First-principles data

Within GGA-PBEsol, a neutral Ti-on-Al antisite (site 1 of 3) in Y2TiPt3Al4 in P-4m2 (30-atom cell) is found to have a DOS near EF (about ±0.4 eV) of 0.713 states/eV per atom.
the Ba-Mg-Al compound BaMg5Al2 in Immm was studied in MS-PBEl, where its DOS near EF (about ±0.4 eV) equals 0.407 states/eV per atom.
Within r²SCAN, In substituting for Sb in Gd4Sb3 in I-43d (1 in 12) is found to have a DOS near EF (about ±0.4 eV) of 0.420 states/eV per atom, a spin polarisation in the vicinity of the Fermi level of 69.63 %, a total spin magnetic moment of the cell of 122 μ_B and a maximum local spin moment of 7.452 μ_B.
Within HSE, a C-on-B substitution (CB) in Ba2AgB2O6 in C2/m (1 of 6 replaced) is found to have a DOS near EF (about ±0.4 eV) of 0.006 states/eV per atom.
Within TM, an Ag-on-In substitution (AgIn) in Zn-In compound ZnIn2 in Fm-3m (1 of 16 replaced) (remark: doubtful) is found to have a DOS near EF (about ±0.4 eV) of 0.377 states/eV per atom.
Within HSE, a Pb-on-Ge substitution (PbGe) in titanium tantalum germanide (Ti2TaGe) in P4/mmm (1 of 8 replaced) is found to have a DOS near EF (about ±0.4 eV) of 0.557 states/eV per atom.
Within HSE, S substituting for As (8-fold site) in KCd4As3 in R-3m (1 in 12) is found to have a DOS near EF (about ±0.4 eV) of 0.092 states/eV per atom.
B substituting for N (next to 3 Mo and 3 V) in V3Mo5N8 in P-3m1 (1 in 16) was studied in GGA-PBEsol, where its DOS near EF (about ±0.4 eV) equals 0.451 states/eV per atom.
Within rVV10, a neutral Mo-on-W antisite (MoW) in ordered W0.5Mo1.5N in P-4m2 (24 atoms per supercell) is found to have a DOS near EF (about ±0.4 eV) of 0.616 states/eV per atom.
A Ge-on-Ti substitution (GeTi) in CdI2-type TiTe2 (11.1% Ge-doped) was studied in rVV10, where its DOS near EF (about ±0.4 eV) equals 0.515 states/eV per atom.
Within GGA-PBEsol, Cr substituting for Co in fluorite-type CoSi2 in Fm-3m (1 in 8) is found to have a DOS near EF (about ±0.4 eV) of 0.373 states/eV per atom.
Within HSE, a Bi-on-Sb substitution (BiSb) in magnesium lanthanum antimonide (Mg8LaSb6) in R-3 (1 of 12 replaced) is found to have a DOS near EF (about ±0.4 eV) of 0.197 states/eV per atom.